DFT results

When an O atom (bonded to 3 Ga; 2.43 Å from the defect) at interstitial H (charge -1; as a hydroxyl; nearest metals In at 2.5 Å, Ga at 2.6 Å, Ga at 2.7 Å, In at 2.8 Å and Ga at 2.9 Å) in InGaZnO₄ with an amorphous structure is calculated with r2SCAN (remark: not checked against measurements; a learned potential made the glass; metals trap two of the electrons, and in HSE06 such forms are almost never as stable as charge +1; without the cell's charged background, about 0.2 eV higher per unit of positive charge; with the core hole its sign may differ), the O 1s binding energy shift in the initial-state approximation, relative to the O mean in the pristine film is 0.27 eV and the O 1s binding energy shift without final-state effects, relative to the same atom in the absence of the defect is 0.22 eV.